DFT results

PBE0-D3(BJ) predicts that gaseous As(SMe)3 has a shortest As-S bond in the coordination sphere of the central atom of 2.235 Å, a longest As–S distance from central atom to ligand of 2.248 Å, an IAO atomic charge at the As center of 0.41 e and a q(As) of the central atom from Bader analysis of 0.84 e.